Calculated properties

When F8 K2 Ni3 in No. 166 is calculated with r2SCAN+U (remark: the magnetic order is undecided), the magnetic moment is 0.46 μB/atom. We ran r²SCAN on Pd6Au3Ga in P21/m and found that its magnetic moment is 0.00 μB/atom. When Lu1 O19 Ta7 in No. 188 is calculated with HSE, the magnetic moment is 0.00 μB/atom. When K2CoCr4O14·2H2O in No. 2 is calculated with r2SCAN+rVV10 (remark: the magnetic order is undecided), the magnetic moment is 0.11 μB/atom. When As1 Cs1 Te2 in No. 15 is calculated with r2SCAN+rVV10, the magnetic moment is 0.00 μB/atom. We ran r2SCAN+U+rVV10 on Ca1 Fe2 O4 in No. 62 and found that its magnetic moment is 0.00 μB/atom. We ran r2SCAN+U on Co1 Li3 Mn2 O6 in No. 5 and found that its magnetic moment is 0.00 μB/atom. When Dy1 In1 Pt2 in No. 194 is calculated with r²SCAN (remark: 4f moments left out), the magnetic moment is 0.00 μB/atom. We ran r2SCAN+rVV10 on CaPtGa4 in Cmcm and found that its magnetic moment is 0.00 μB/atom. When Cu16WMo7O32 in I222 is calculated with r2SCANh, the magnetic moment is 0.00 μB/atom. We ran HSE on Cu4 O32 S1 W7 Y4 in No. 1 and found that its magnetic moment is 0.00 μB/atom. When Al5 Li1 O8 in No. 212 is calculated with r²SCAN, the magnetic moment is 0.00 μB/atom. When Ag2 Ba2 Te3 in No. 12 is calculated with r²SCAN, the magnetic moment is 0.00 μB/atom. When Pb3Bi(PO4)3 in Cc is calculated with HSE, the magnetic moment is 0.00 μB/atom. We ran HSE on Ba1 O6 Ta2 in No. 225 and found that its magnetic moment is 0.00 μB/atom. When Ho1 Ir2 Zr3 in No. 26 is calculated with r²SCAN (remark: 4f moments left out), the magnetic moment is 0.00 μB/atom.